Calculated properties

Within r2SCAN meta-GGA, the TiTaAl₄ (010) surface [Amm2] (3.9 Å film) (remark: doubtful: it includes the strain energy of another functional's geometry) is found to have an E_surf of 1.98 J/m2.

Within PET-MAD-S 1.6 (machine-learned potential), the (11-20) surface of Tl3AsSe3 [R3m] (14.7 Å film) is found to have an E_surf of 0.24 J/m2.

Within PBE+D4, the (11-20) surface of KO3Br [R3m] (14.8 Å film) is found to have an E_surf of 0.24 J/m2.

Within PET-MAD-S 1.6 (machine-learned potential), the (010) surface of Rb2CaHfSe4 [C2/m] (8.1 Å film) is found to have an E_surf of 0.37 J/m2.

Within DFT (PBE), the Ag₃Cd (0001) surface [P6₃/mmc] (7.1 Å film) (remark: doubtful: it includes the strain energy of another functional's geometry) is found to have an E_surf of 0.59 J/m2.

the thortveitite-type In₂Si₂O₇ (110) surface (15.6 Å film) was studied in DFT (PBEsol), where its E_surf equals 0.94 J/m2.

Within PBE+D3(BJ), the LiCd (001) surface [Fd3̄m] (11.3 Å film) (remark: doubtful: it includes the strain energy of another functional's geometry) is found to have an E_surf of 1.04 J/m2.

the CoNiSi₄ (112̄0) surface [R3̄m] (5.7 Å film) was studied in SevenNet-l3i5 (machine-learned potential), where its E_surf equals 1.49 J/m2.